First-principles data

Crystal, Space group, Functional, Result
BiYO4, "C2/c, #15", r2SCAN meta-GGA, lattice parameter along the a axis 7.216 angstrom; lattice constant b 11.11 angstrom; c 5.237 angstrom; mass density 7.593 g/cm³; mean distance to the closest neighbouring atom 2.090 angstrom; β angle of the conventional unit cell 131.1 deg
TlHBr, Immm, DFT (PBEsol), lattice parameter along the a axis 4.591 angstrom; lattice constant b 4.593 angstrom; mass density 5.364 g/cm³; mean distance to the closest neighbouring atom 2.293 angstrom